DFT results

According to r2SCAN+rVV10, ZrO₂ + 12.5 at.% In (cation basis), orthorhombic Pbca, antipolar, with 3.12% of O sites empty to balance the dopant charge (fully relaxed, single Zr₂₈In₄O₆₂ SQS) has an average AIM (Bader) charge of In of 2.00 e, an average AIM (Bader) charge of Zr of 2.68 e and an average AIM (Bader) charge of O of -1.34 e.
At the r²SCAN level, a random wurtzite Ga0.5In0.5N alloy shows a mean Bader partial charge of In of 1.56 e, a mean Bader partial charge of Ga of 1.65 e and a mean Bader partial charge of N of -1.61 e.
According to r2SCAN+rVV10, antipolar orthorhombic (Pbca) HfO2 with In on 6.25% of the cation sites and compensating vacancies on 1.56% of the O sites (stress-free, one quasi-random Hf30In2O63 cell) has an average AIM (Bader) charge of In of 2.02 e, an average AIM (Bader) charge of Hf of 2.73 e and an average AIM (Bader) charge of O of -1.36 e.
At the r2SCAN+rVV10 level, the tetragonal (P42/nmc) phase of ZrO₂ doped with In on 6.25% of cation sites, with 1.56% of the O sites vacant for charge compensation (in-plane cell vectors of the polar phase's (001) plane scaled by -2% biaxial strain, own orientation of lowest energy, one special quasi-random Zr₃₀In₂O₆₃ cell) shows an average AIM (Bader) charge of In of 2.02 e, an average AIM (Bader) charge of Zr of 2.69 e and an average AIM (Bader) charge of O of -1.35 e.
At the r2SCAN+rVV10 level, monoclinic (P21/c) HfO2 with In on 6.25% of the cation sites and compensating vacancies on 1.56% of the O sites (clamped to the polar phase's (001) plane at -2% biaxial strain, in its own lowest orientation, one quasi-random Hf30In2O63 cell) shows an average AIM (Bader) charge of In of 2.00 e, an average AIM (Bader) charge of Hf of 2.71 e and an average AIM (Bader) charge of O of -1.36 e.
According to r²SCAN, amorphous In_2Zn_1O_x (remark: a learned potential made the glass) has an average QTAIM (Bader) atomic charge of In of 1.92 e, an average QTAIM (Bader) atomic charge of Zn of 1.29 e and an average QTAIM (Bader) atomic charge of O of -1.28 e.
At the r2SCAN+rVV10 level, In/Nb co-substituted Pca2₁ ZrO₂ (In on 6.25% of cation sites, Nb on 6.25% of cation sites) (fully relaxed, single Zr₂₈In₂Nb₂O₆₄ SQS) shows an average AIM (Bader) charge of In of 2.03 e, an average AIM (Bader) charge of Zr of 2.69 e, an average AIM (Bader) charge of Nb of 2.88 e and an average AIM (Bader) charge of O of -1.33 e.
According to r2SCAN+rVV10, monoclinic HfO₂ (P21/c) alloyed with In and Ta at 3.12% and 3.12% of the metal sites, respectively (fully relaxed, single Hf₃₀InTaO₆₄ SQS) has an average AIM (Bader) charge of In of 2.04 e, an average AIM (Bader) charge of Hf of 2.72 e, an average AIM (Bader) charge of Ta of 3.04 e and an average AIM (Bader) charge of O of -1.36 e.
At the r2SCAN+rVV10 level, ZrO₂ + 6.25 at.% In (cation basis), orthorhombic Pbca, antipolar, with 1.56% of O sites empty to balance the dopant charge (fully relaxed, single Zr₃₀In₂O₆₃ SQS) shows an average AIM (Bader) charge of In of 2.01 e, an average AIM (Bader) charge of Zr of 2.69 e and an average AIM (Bader) charge of O of -1.34 e.
According to r²SCAN, amorphous In-Sn oxide (In:Sn = 5:1) (remark: a learned potential made the glass; not checked against measurements) has an average QTAIM (Bader) atomic charge of In of 1.94 e, an average QTAIM (Bader) atomic charge of Sn of 2.53 e and an average QTAIM (Bader) atomic charge of O of -1.29 e.
At the r²SCAN level, amorphous In_14Si_1O_x (remark: a learned potential made the glass; not checked against measurements) shows an average QTAIM (Bader) atomic charge of In of 1.94 e, an average QTAIM (Bader) atomic charge of Si of 3.31 e and an average QTAIM (Bader) atomic charge of O of -1.32 e.
At the r²SCAN level, amorphous In-Ga-Zn oxide (In:Ga:Zn = 1:3:6) (remark: a learned potential made the glass) shows an average QTAIM (Bader) atomic charge of In of 1.93 e, an average QTAIM (Bader) atomic charge of Ga of 1.93 e, an average QTAIM (Bader) atomic charge of Zn of 1.31 e and an average QTAIM (Bader) atomic charge of O of -1.30 e.
According to r²SCAN, non-crystalline In-Al-Zn oxide with In, Al and Zn in a 1:1:1 molar ratio (remark: a learned potential made the glass; not checked against measurements) has an average QTAIM (Bader) atomic charge of In of 1.94 e, an average QTAIM (Bader) atomic charge of Al of 2.57 e, an average QTAIM (Bader) atomic charge of Zn of 1.31 e and an average QTAIM (Bader) atomic charge of O of -1.46 e.
According to r2SCAN+rVV10, the nonpolar orthorhombic Pbcn polymorph of HfO₂ at cation fractions of 12.5% In and 12.5% Ta (fully relaxed, single Hf₂₄In₄Ta₄O₆₄ SQS) has an average AIM (Bader) charge of In of 2.04 e, an average AIM (Bader) charge of Hf of 2.74 e, an average AIM (Bader) charge of Ta of 3.05 e and an average AIM (Bader) charge of O of -1.34 e.
At the r2SCAN+rVV10 level, antipolar orthorhombic (Pbca) HfO2 with In on 6.25% of the cation sites and Nb on 6.25% of the cation sites (stress-free, one quasi-random Hf28In2Nb2O64 cell) shows an average AIM (Bader) charge of In of 2.04 e, an average AIM (Bader) charge of Hf of 2.73 e, an average AIM (Bader) charge of Nb of 2.89 e and an average AIM (Bader) charge of O of -1.35 e.
At the r²SCAN level, non-crystalline In-Sn-Zn oxide with In, Sn and Zn in a 4:1:1 molar ratio (remark: a learned potential made the glass; not checked against measurements) shows an average QTAIM (Bader) atomic charge of In of 1.94 e, an average QTAIM (Bader) atomic charge of Sn of 2.53 e, an average QTAIM (Bader) atomic charge of Zn of 1.31 e and an average QTAIM (Bader) atomic charge of O of -1.29 e.
According to r²SCAN, amorphous In-Ga-Zn oxide (In:Ga:Zn = 2:2:1) (remark: a learned potential made the glass) has an average QTAIM (Bader) atomic charge of In of 1.95 e, an average QTAIM (Bader) atomic charge of Ga of 1.95 e, an average QTAIM (Bader) atomic charge of Zn of 1.32 e and an average QTAIM (Bader) atomic charge of O of -1.30 e.